α-quartz O$_{2}$Si (P3$_{2}$21, #154), Si-site Al adjacent to H at an interstitial site, charge +1, spin 1/2, about C1 symmetry, nucleus: O with 2 Si at 1.59 to 1.63 Å, 2.62 Å from the atom with the most spin by r²SCAN on HSE06 geometries (remark: HSE06, which gave the structure, may spread the hole too far; in a test radical the isotropic part was over 25% off the all-electron value) → isotropic hyperfine interaction with the oxygen-17 nucleus -2.53 MHz, anisotropic ¹⁷O hyperfine coupling constant b (A∥ = a + 2b) -5.78 MHz
monoclinic HfO$_{2}$, hafnium–oxygen divacancy, charge -1, spin 1/2, on the O site with 3 Hf at a mean 2.08 Å, about C1 symmetry, nucleus: O with 2 Hf at 1.93 to 1.98 Å, 2.79 Å from the atom with the most spin by r²SCAN on HSE06 geometries (remark: this charge is never the stable one; in a test radical the isotropic part was over 25% off the all-electron value) → isotropic hyperfine interaction with the oxygen-17 nucleus -14.1 MHz, anisotropic ¹⁷O hyperfine coupling constant b (A∥ = a + 2b) -8.09 MHz
sapphire (Al$_{2}$O$_{3}$), Al-site Ge adjacent to an Al vacancy, charge 0, spin 1, about C1 symmetry, nucleus: O with 3 Al at 1.87 to 1.94 Å, with the most spin, mean of 2 alike by r²SCAN on HSE06 geometries (remark: the ground state is unsure; in a test radical the isotropic part was over 25% off the all-electron value) → isotropic hyperfine interaction with the oxygen-17 nucleus -46.1 MHz, anisotropic ¹⁷O hyperfine coupling constant b (A∥ = a + 2b) -55.5 MHz